First-principles data

Experiment gives ZnS (phase not stated) a refractive index of 2.356 (298 K). Experiment gives ZnS (wurtzite, P63mc) a size of the birefringence of 0.02. With an independent-particle absorption spectrum (r2SCAN, shifted to G0W0's gap), we obtain for wurtzite ZnS (P63mc) (gap: G0W0, wavelength: 589, thickness: 500) a computed absorption onset relative to the band gap of 0.04 eV, an index of refraction at 589 nm of 2.32 and a birefringence value (Δn) at λ = 589 nm of 0.017.
Calculations on tetragonal ZnInGaTe4 (I-4) with r2SCAN+rVV10 yield a κ_lat along the a axis at 300 K from the phonon Boltzmann equation in r2SCAN of 4.67 W/(m K), a r2SCAN lattice thermal conductivity κ_L in the b direction at 300 K from the phonon Boltzmann equation of 4.67 W/(m K), a lattice thermal conductivity along the c axis at 300 K (BTE, r2SCAN) of 3.69 W/(m K), a phonon MFP at 50% of cumulative κ_L at 300 K from the Boltzmann transport equation with r2SCAN of 72.8 nm, an average lattice thermal conductivity κ_L at 300 K without isotope scattering (Boltzmann transport equation, r2SCAN) of 4.42 W/(m K) and a 4ph scattering rate Γ_4ph normalised by the total rate for heat-carrying modes at 300 K (BTE with r2SCAN force constants) of 8.8 %.